First-principles data

[rigid-ion Morse (force field)] akimotoite (magnesium metasilicate), +3% biaxial strain in the (0001) plane, other dimensions held: E_strain = 23.05 meV/atom, average of the two in-plane principal stresses (tension taken as positive) = 11.78 GPa
[r2SCAN meta-GGA] MgSnSiO5 [Amm2, No. 38], +2.4% uniaxial strain along [001], other dimensions held: E_strain = 6.337 meV/atom, uniaxial stress (+ tensile, − compressive) = 7.476 GPa
[r2SCAN meta-GGA] SrCaRu2O6 [I-42m, No. 121]: electronic density of states near the Fermi level (within about 0.2 eV) = 0.275 states/eV per atom, spin polarization ratio near the Fermi energy = -95.62 %, largest atomic spin magnetic moment = 1.429 μB
[DFT (PBE)] BaFe2PBi [I4mm, No. 107]: calculated band-gap energy = 0.00 eV
[PET-MAD-S 1.6 (machine-learned potential)] SnSi5 [P3m1, No. 156], +3.6% shear strain between [0001] and [11-20]: lowest zone-centre optic mode frequency (negative when imaginary) = 70.61 1/cm
[r2SCAN meta-GGA] Sc3InGaN5 [I4mm, No. 107], +1% uniaxial strain along [001]: calculated smallest direct gap = 0.890 eV
[HSE06 hybrid DFT] Mn2AsPS6, 2D sheet, +6% biaxial strain in its plane: net spin moment = 0.80 Bohr magnetons per atom
[DFT (PBE)] Pt3Cu3Si2 [Pmmm, No. 47]: formation enthalpy = -0.28 eV/atom
[DFT (PBEsol)] alpha′-Ag3In: electronic density of states near the Fermi level (within about 0.2 eV) = 0.290 states/eV per atom, relative energy vs. the Cm polymorph = -56.35 meV/atom
[r2SCAN meta-GGA] MgZnSSe [P3m1, No. 156], at 6 GPa: lattice parameter along the a axis = 3.887 Å, lattice constant c = 12.79 Å, ρ = 3.982 g/cm3, average distance from each atom to its closest neighbor = 2.349 Å, shortest bond length from Zn to its first coordination sphere = 2.278 Å, d_max from Zn to its first coordination shell = 2.394 Å
[PBE+U] GdAu3Al7 [R-3c, No. 167]: net spin moment = 0.00 Bohr magnetons per atom
[DFT-LDA] LaLuAl2O6 [R32, No. 155]: atomic volume = 10.1 Å^3/atom
[PET-OMat-S (machine-learned potential)] MoAg [Cmmm, No. 65], -1.6% biaxial strain in the (001) plane: E_strain = 8.388 meV/atom, average of the two in-plane principal stresses (tension taken as positive) = -5.316 GPa
[DFT (PBEsol)] cuprous bromide [F-43m, No. 216], on the lattice of CuCl: calculated band-gap energy = 0.58 eV; vs experiment: unstrained CuBr (γ, cubic, F-43m): band gap 3.08 eV (direct, at low temperature)
[DFT (PBE)] CsInTi2O6 [P4/mmm] (remark: doubtful): mh* (harmonic average over directions) = 1.451 m₀
[r2SCAN+rVV10] beta-H2CoO2, +1.6% biaxial strain in the (0001) plane, other dimensions held: net spin moment = 0.60 Bohr magnetons per atom
[SevenNet-0 (machine-learned potential)] Mg3Na2P2S [P4/mmm, No. 123]: atomic volume = 19.3 Å^3/atom
[DFT (PBEsol)] KLaMoO4 [I4mm, No. 107]: net spin moment = 0.20 Bohr magnetons per atom
[DFT-LDA] Cs2AgCrCl6 [P-3m1, No. 164], -2% uniaxial strain along [11-20]: net spin moment = 0.30 Bohr magnetons per atom
[DFT-LDA] Ge2SiN4 [P21/m, No. 11]: atomic volume = 11.5 Å^3/atom
[r2SCAN meta-GGA] CuAu-ordered Ga2SbAs: calculated band-gap energy = 0.25 eV; vs experiment: GaAs0.5Sb0.5 (alloy, F-43m): band gap 0.81 eV
[DFT (PBE)] TiFe2Rh2Pt3 [Ibam]: atomic volume = 14.4 Å^3/atom
[DFT-LDA] ScNiBi [F-43m, No. 216], on the lattice of ScNiSb: largest atomic spin magnetic moment = 0.000 μB
[DFT (PBEsol)] ScAgTi2O6 [I-42m, No. 121] (remark: doubtful): average electron effective mass = 1.45 m₀